Computed values

Pb2MgI6 (C2/m), ultrathin sheet, thickness of 2 layers | rVV10 | cleavage energy: 0.25 J/m2